amorphous multicomponent oxide with In, Ga and Zn cations in a mole ratio of 2:1:1, Ga atom (bonded to 4 O; 3.97 Å from the defect) at an O vacancy holding two H (charge +2; as one H on metal and a hydroxyl; the missing O was bonded to 1 In, 1 Ga and 1 Zn; nearest metals Ga at 1.8 Å, Zn at 2.1 Å, In at 2.1 Å, Ga at 3.0 Å and Zn at 3.6 Å) | r2SCAN meta-GGA (remark: such values missed their lab check; a learned potential made the glass; includes a lasting rearrangement of the glass; the sign means little, as η is near 1) | gallium-71 quadrupolar coupling C_Q: 18.8 MHz | quadrupolar asymmetry: 0.97
am-InGaZnO4, Ga atom (bonded to 5 O; 2.94 Å from the defect) at interstitial H (charge +1; as a hydroxyl; nearest metals Ga at 2.5 Å, In at 2.6 Å, In at 2.7 Å, In at 2.9 Å and Ga at 2.9 Å) | HSE06 on r²SCAN geometries (remark: such values missed their lab check; a learned potential made the glass; includes a lasting rearrangement of the glass; the sign means little, as η is near 1) | gallium-71 quadrupolar coupling C_Q: -10.7 MHz